First-principles data

compound; symmetry; case; functional; bandgap of the HSE06 calculation used as input to G0W0 [eV]
Mn₄VO₅; #87; start: HSE06; DFT (HSE06); 1.85
CdNi₃XeO₈; #166; start: HSE06; DFT (HSE06); 2.27
CuHgO2; C2/m; start: HSE06; DFT (HSE06); 2.38
MgGe₂VO₆; #148; start: HSE06; DFT (HSE06); 2.56
LiCuO₂; #166; -; DFT (HSE06); 2.40
Y₂FeMoO₆; #146; start: HSE06; DFT (HSE06); 1.84
SrGe2VO6; C2; -; DFT (HSE06); 2.50
CaCuO₂; #123; -; DFT (HSE06); 2.44
rhombohedral iron trifluoride; #167; start: HSE06; DFT (HSE06); 5.44
MgInMoO₄; #74; start: HSE06; DFT (HSE06); 1.50
Ruddlesden–Popper Sr₃V₂O₇; #139; -; DFT (HSE06); 1.99
NaCuMnGeO₄; #82; start: HSE06; DFT (HSE06); 1.68